## MgNbZn6 [#123]
r²SCAN results
average Bader volume of Mg: 5.7 Å^3
average Bader volume of Nb: 16.0 Å^3
average Bader volume of Zn: 16.7 Å^3

## Tb2Mn3Cu9P7 [P-6]
r²SCAN results
average Bader volume of Tb: 15.8 Å^3
average Bader volume of Mn: 11.1 Å^3
average Bader volume of Cu: 11.7 Å^3
average Bader volume of P: 18.2 Å^3

## Fe6Pd12Au [#148]
r²SCAN results
average Bader volume of Fe: 11.1 Å^3
average Bader volume of Pd: 15.8 Å^3
average Bader volume of Au: 17.2 Å^3

## Mg5Pt [#51]
r²SCAN results
average Bader volume of Mg: 14.4 Å^3
average Bader volume of Pt: 56.7 Å^3

## LaCo2Al2B [P4/mmm]
r²SCAN results
average Bader volume of La: 21.8 Å^3
average Bader volume of Co: 17.3 Å^3
average Bader volume of Al: 12.7 Å^3
average Bader volume of B: 10.0 Å^3

## ZnPuF5 [#15]
r2SCAN+U results
average Bader volume of Zn: 8.7 Å^3
average Bader volume of Pu: 18.7 Å^3
average Bader volume of F: 16.1 Å^3

## KNaOsO4 [#82]
r²SCAN results
average Bader volume of K: 20.4 Å^3
average Bader volume of Na: 9.4 Å^3
average Bader volume of Os: 18.3 Å^3
average Bader volume of O: 19.2 Å^3

## CsCeSe2 [#194]
r2SCAN+rVV10 results
average Bader volume of Cs: 38.7 Å^3
average Bader volume of Ce: 21.8 Å^3
average Bader volume of Se: 39.4 Å^3

## Sr7Pt3 [#62]
r²SCAN results
average Bader volume of Sr: 26.7 Å^3
average Bader volume of Pt: 53.9 Å^3

## AgCuGa2Te2Se2 [C2]
r2SCAN+rVV10 results
average Bader volume of Ag: 23.4 Å^3
average Bader volume of Cu: 16.3 Å^3
average Bader volume of Ga: 16.4 Å^3
average Bader volume of Te: 36.4 Å^3
average Bader volume of Se: 30.0 Å^3

## Sr2VMoO6 [#10]
r2SCAN+U results
average Bader volume of Sr: 15.7 Å^3
average Bader volume of V: 7.4 Å^3
average Bader volume of Mo: 9.1 Å^3
average Bader volume of O: 12.4 Å^3

## EuPd2Cu3 [#191]
r²SCAN results
average Bader volume of Eu: 18.6 Å^3
average Bader volume of Pd: 17.9 Å^3
average Bader volume of Cu: 14.6 Å^3

## BaMgPd [#129]
r²SCAN results
average Bader volume of Ba: 33.2 Å^3
average Bader volume of Mg: 8.2 Å^3
average Bader volume of Pd: 44.2 Å^3

## Y7SbS5 [#63]
r²SCAN results
average Bader volume of Y: 17.1 Å^3
average Bader volume of Sb: 42.1 Å^3
average Bader volume of S: 27.2 Å^3

## K2HfBr4Cl2 [#12]
r2SCAN+rVV10 results
average Bader volume of K: 22.5 Å^3
average Bader volume of Hf: 11.9 Å^3
average Bader volume of Br: 37.6 Å^3
average Bader volume of Cl: 31.8 Å^3

## LaNi2 [#12]
r²SCAN results
average Bader volume of La: 22.1 Å^3
average Bader volume of Ni: 16.7 Å^3

## Ni2ZnAs [#14]
r²SCAN results
average Bader volume of Ni: 12.1 Å^3
average Bader volume of Zn: 13.1 Å^3
average Bader volume of As: 15.8 Å^3

## Sr3Rh2Ge7 [#65]
r²SCAN results
average Bader volume of Sr: 18.0 Å^3
average Bader volume of Rh: 21.7 Å^3
average Bader volume of Ge: 22.9 Å^3

## NaLiY2Te4 [P2/m]
r2SCAN+rVV10 results
average Bader volume of Na: 9.5 Å^3
average Bader volume of Li: 4.5 Å^3
average Bader volume of Y: 16.3 Å^3
average Bader volume of Te: 48.0 Å^3

## Co2AgZn9 [#123]
r²SCAN results
average Bader volume of Co: 13.0 Å^3
average Bader volume of Ag: 17.5 Å^3
average Bader volume of Zn: 13.0 Å^3

## GdScGe [I4/mmm]
r²SCAN results
average Bader volume of Gd: 21.3 Å^3
average Bader volume of Sc: 14.9 Å^3
average Bader volume of Ge: 33.9 Å^3

## Zr7Pd3 [#186]
r²SCAN results
average Bader volume of Zr: 18.8 Å^3
average Bader volume of Pd: 27.2 Å^3

## CrMnRhSi [#216]
r²SCAN results
average Bader volume of Cr: 10.8 Å^3
average Bader volume of Mn: 10.2 Å^3
average Bader volume of Rh: 16.8 Å^3
average Bader volume of Si: 13.2 Å^3

## Fe2MnAl [Immm]
r²SCAN results
average Bader volume of Fe: 14.0 Å^3
average Bader volume of Mn: 13.6 Å^3
average Bader volume of Al: 8.9 Å^3